Calculated properties

* orthorhombic InMg3Ni2Rh2 in Fmmm, orthorhombic, +3% biaxial strain in the (100) plane: DFT (PBEsol) (remark: without LO-TO splitting) highest zone-center phonon frequency 319 cm-1
* orthorhombic CoPtW in Imm2, orthorhombic, -1% uniaxial strain along [010]: DFT (PBEsol) volume 13.5 Å³/atom